We ran GFN1-xTB (tight binding) on Pd (-1.6% (110) biaxial strain) and found that its strain energy per atom is 1.319 meV atom⁻¹ and its average in-plane normal stress (+ tensile, − compressive) is -1.399 GPa. When Al3BN3P in No. 156 (lattice parameters set to Ga3BN3P values) is calculated with DFT (PBEsol), the lowest zone-center optical phonon frequency (negative if imaginary) is 137.4 cm^-1. We ran r2SCAN+SOC on Nb2Au3 in Fmmm and found that its D(E) averaged from about 0.4 eV below to about 0.4 eV above EF is 0.686 states/eV per atom. We ran HSE06 hybrid DFT on SnBiO2Br in No. 107 and found that its theoretical direct gap Eg,dir is 2.489 eV and its hole effective mass (harmonic mean over directions) is 1.048 mₑ. We ran DFT-LDA on Ba2NF in No. 166 (under 6 GPa pressure) and found that its atomic volume is 19.9 A^3/atom. We ran BLYP on the cesium potassium rhodium fluoride Cs2KRhF6 in No. 225 and found that its orientationally averaged electronic relative permittivity εr,∞ is 2.479, its long-wavelength refractive index n∞ averaged over polarisation directions is 1.575 and its refractive index difference ne − no is 0.000. We ran PET-OMAD-S (machine-learned potential) on Cd2TeS in P-4m2 and found that its atomic volume is 29.2 A^3/atom. When AcHgO6I in P312 (+2% biaxial strain in the (10-10) plane) is calculated with r2SCAN+rVV10, the atomic volume is 15.8 A^3/atom.